{"formula": "amorphous InGaZnO4 (a-InGaZnO4)", "case": "O atom (bonded to 3 In and 1 Ga; 3.99 Å from the defect) at an O vacancy holding one H (charge +1; as H on metal; the missing O was bonded to 1 In and 2 Ga; nearest metals Ga at 1.9 Å, Ga at 2.1 Å, In at 2.3 Å, Zn at 2.8 Å and Zn at 3.1 Å)", "xc": "HSE06 on r²SCAN geometries", "remark": "such values missed their lab check; a learned potential made the glass; includes a lasting rearrangement of the glass", "¹⁷O C_Q [MHz]": 3.71}